| crystal | symmetry | case | functional | remark | result |
|---|---|---|---|---|---|
| YNi2Si2 | I4/mmm | - | PW91 | - | electronic density of states near the Fermi level (within about 0.4 eV) 0.597 states/eV per atom |
| YGaO<sub>3</sub> (yttrium gallium oxide) | R3c | - | SevenNet-0 (machine-learned potential) | - | volume 11.7 Å³ per atom |
| InGaSe<sub>2</sub> (indium gallium selenide) | P-3m1 | - | PBE+D3(BJ) | - | E<sub>form</sub> -0.49 eV/atom |
| WMo<sub>3</sub>S<sub>8</sub> (tungsten molybdenum sulfide) | Cm | - | PBE+D3(BJ) | - | volume 17.2 Å³ per atom |
| GeSb<sub>2</sub>SeTe<sub>3</sub> | R3m | - | HSE03 | doubtful: the step to a band edge, which was taken from another method's bands, may not hold here | calculated E<sub>g</sub> (direct) 0.193 eV |
| ScInN2 | C2/m | - | PBE | - | lowest zone-center optical phonon frequency (negative if imaginary) 120.5 cm-1 |
| PdNiSi | P3m1 | - | SevenNet-0 (machine-learned potential) | - | stiffness matrix element C44 29.58 GPa; ν<sub>H</sub> 0.433; longitudinal sound speed in the polycrystalline material 4.461 km/s; transverse elastic wave velocity in the polycrystal 1.531 km/s; Debye temperature (elastic) 218.4 K |
| MoN (molybdenum nitride) | P6<sub>3</sub>/mmc | neutral boron at an interstitial site (B<sub>i</sub>), Mo-rich limit, 32-atom supercell | PET-MAD-S 1.6 (machine-learned potential) | - | formation energy E<sub>f</sub> 3.30 eV |
| YB12 | Fm-3m | - | PBEsol | doubtful | electronic density of states near the Fermi level (within about 0.4 eV) 0.075 states/eV per atom |
| AsGaIn<sub>2</sub>P<sub>2</sub> | Imm2 | (010) surface, 8.2 Å slab | PET-OMAD-S+D3(BJ) (machine-learned potential) | - | E<sub>surf</sub> 0.94 J/m² |
| Hf<sub>4</sub>ZrN<sub>5</sub> (hafnium zirconium nitride) | Immm | - | PET-OMat-S (machine-learned potential) | - | volume 11.7 Å³ per atom |
| L21 Co<sub>2</sub>SnTi | - | - | PBEsol | doubtful: the average over energy may be far from the value at the Fermi level itself, and can even change the other way | spin polarization near E<sub>F</sub> 36.35 % |
| MgCdZn2S4 | P3m1 | neutral F interstitial, under +1.5% of biaxial strain in the (0001) plane, 32-atom cell | LDA | - | calculated widest gap in the density of states around E<sub>F</sub> 1.666 eV; calculated ε(lowest unoccupied) − ε(highest occupied) 0.000 eV |
| Ge<sub>5</sub>Si<sub>7</sub> | P1 | gallium replacing germanium (Ga<sub>Ge</sub>) (site 5 of 5), site fraction 1/10 | r2SCAN | doubtful: it includes the strain energy of another functional's geometry | energy of substitution 0.57 eV |
| YAlN<sub>2</sub> (yttrium aluminum nitride) | P3m1 | carbon replacing nitrogen (C<sub>N</sub>) (site 6 of 6), 16.7% C-doped | PBEsol | - | unit-cell parameter a 3.230 Å; c 15.32 Å; ⟨d<sub>NN</sub>⟩ (dopant site, 6-fold coordination) 2.171 Å; change in cell volume per atom 2.135 % |
| cubic diamond (C) | - | neutral carbon self-interstitial (C<sub>i</sub>), cell size N<sub>atoms</sub> = 32 | PBE | - | total spin magnetic moment of the cell 2 μ_B; highest spin moment of any atom 0.256 μ_B |
| L10 NiPd | - | - | EAM (force field) | - | compression modulus 155 GPa |
| CN<sub>4</sub>Ti<sub>5</sub> | Immm | (010) surface, 8.5 Å slab | PET-OMat-S (machine-learned potential) | - | E<sub>surf</sub> 1.13 J/m² |
| monoclinic InSe | C2/m | ultrathin sheet, 2-layer slab | PET-OMAD-S+D3(BJ) (machine-learned potential) | - | cleaving energy 0.85 J/m² |
| Li4Cl3Br | C2/m | - | PBEsol | - | minimum distance between any two atoms 2.499 Å |
| LaYAl<sub>2</sub>O<sub>6</sub> (lanthanum yttrium aluminum oxide) | R32 | neutral aluminum-on-lanthanum antisite (Al<sub>La</sub>), 40-atom simulation cell, with respect to the elemental phases | AM05 | doubtful: it includes the strain energy of another functional's geometry | formation energy E<sub>f</sub> 4.54 eV |
| Ga<sub>4</sub>N<sub>3</sub>P | P-43m | - | PBE | - | ρ 5.282 g/cm3; nearest-neighbor distance averaged over all atoms 2.057 Å; unit-cell parameter a 4.800 Å; average nearest-neighbor distance around N (CN = 4) 2.031 Å; average nearest-neighbor distance around P (CN = 4) 2.237 Å |
| Ir-Ni-Ga-Bi compound IrNiGaBi | Pmn2<sub>1</sub> | (100) surface, 7.8 Å slab | r2SCAN | - | workfunction 4.33 eV |
| akimotoite (MgO<sub>3</sub>Si) | R-3 | (11-20) surface, 9.6 Å slab | HSE06@PBE | - | VBM depth below vacuum 8.06 eV |